DFT results

Formula	Space group	Method	Result
Ba3MgTa2O9	P-3m1	r²SCAN	u_rms,∥c(Ba, 298 K) 0.075 Å; 298 K rms displacement ⟨u_⊥c²⟩^(1/2) of barium atoms 0.075 Å; u_rms,∥c(Mg, 298 K) 0.072 Å; 298 K rms displacement ⟨u_⊥c²⟩^(1/2) of magnesium atoms 0.071 Å; u_rms,∥c(Ta, 298 K) 0.051 Å; 298 K rms displacement ⟨u_⊥c²⟩^(1/2) of tantalum atoms 0.054 Å
B-type Sc2O3	C2/m	r²SCAN	root-mean-square displacement of scandium atoms along a at 298 K 0.072 Å; RMS atomic displacement (Sc, b axis, 298 K) 0.062 Å; u_rms,∥c(Sc, 298 K) 0.066 Å; root-mean-square displacement of oxygen atoms along a at 298 K 0.081 Å; RMS atomic displacement (O, b axis, 298 K) 0.073 Å; u_rms,∥c(O, 298 K) 0.072 Å
Ag4TeO5	I4/m	r²SCAN	u_rms,∥c(Ag, 298 K) 0.119 Å; 298 K rms displacement ⟨u_⊥c²⟩^(1/2) of silver atoms 0.120 Å; u_rms,∥c(Te, 298 K) 0.059 Å; 298 K rms displacement ⟨u_⊥c²⟩^(1/2) of tellurium atoms 0.082 Å; u_rms,∥c(O, 298 K) 0.112 Å; 298 K rms displacement ⟨u_⊥c²⟩^(1/2) of oxygen atoms 0.132 Å
Sr3SmRhO6	R-3c	r²SCAN	u_rms,∥c(O, 298 K) 0.075 Å; 298 K rms displacement ⟨u_⊥c²⟩^(1/2) of oxygen atoms 0.086 Å
Ba2Cu2ZrSe5	C2/m	r2SCAN+rVV10	root-mean-square displacement of barium atoms along a at 298 K 0.111 Å; RMS atomic displacement (Ba, b axis, 298 K) 0.092 Å; u_rms,∥c(Ba, 298 K) 0.130 Å; root-mean-square displacement of copper atoms along a at 298 K 0.116 Å; RMS atomic displacement (Cu, b axis, 298 K) 0.132 Å; u_rms,∥c(Cu, 298 K) 0.116 Å
Co2C	Pnnm	r²SCAN	root-mean-square displacement of cobalt atoms along a at 298 K 0.063 Å; RMS atomic displacement (Co, b axis, 298 K) 0.064 Å; u_rms,∥c(Co, 298 K) 0.061 Å; root-mean-square displacement of carbon atoms along a at 298 K 0.072 Å; RMS atomic displacement (C, b axis, 298 K) 0.071 Å; u_rms,∥c(C, 298 K) 0.060 Å
In2CrTeO8	Cmmm	r²SCAN	root-mean-square displacement of indium atoms along a at 298 K 0.065 Å; RMS atomic displacement (In, b axis, 298 K) 0.071 Å; u_rms,∥c(In, 298 K) 0.052 Å; root-mean-square displacement of chromium atoms along a at 298 K 0.053 Å; RMS atomic displacement (Cr, b axis, 298 K) 0.067 Å; u_rms,∥c(Cr, 298 K) 0.057 Å
4H-Ge	-	r²SCAN	u_rms,∥c(Ge, 298 K) 0.083 Å; 298 K rms displacement ⟨u_⊥c²⟩^(1/2) of germanium atoms 0.085 Å
Sr2CuFeO3S	P4/nmm	r²SCAN	u_rms,∥c(Sr, 298 K) 0.076 Å; 298 K rms displacement ⟨u_⊥c²⟩^(1/2) of strontium atoms 0.081 Å; u_rms,∥c(Cu, 298 K) 0.124 Å; 298 K rms displacement ⟨u_⊥c²⟩^(1/2) of copper atoms 0.134 Å; u_rms,∥c(Fe, 298 K) 0.073 Å; 298 K rms displacement ⟨u_⊥c²⟩^(1/2) of iron atoms 0.064 Å
Rb2Cu2TiS4	P42/mcm	r²SCAN	u_rms,∥c(S, 298 K) 0.113 Å; 298 K rms displacement ⟨u_⊥c²⟩^(1/2) of sulfur atoms 0.101 Å
olivine-type CaMnSiO4	-	r2SCAN+U	root-mean-square displacement of silicon atoms along a at 298 K 0.073 Å; RMS atomic displacement (Si, b axis, 298 K) 0.070 Å; u_rms,∥c(Si, 298 K) 0.061 Å; root-mean-square displacement of oxygen atoms along a at 298 K 0.089 Å; RMS atomic displacement (O, b axis, 298 K) 0.084 Å; u_rms,∥c(O, 298 K) 0.079 Å
CaNi(CO3)2	R-3	r2SCAN+U	u_rms,∥c(O, 298 K) 0.111 Å; 298 K rms displacement ⟨u_⊥c²⟩^(1/2) of oxygen atoms 0.087 Å